## ordered WS1.4Se0.6, two-dimensional structure
TASK results
remark: doubtful
electron affinity: 3.37 eV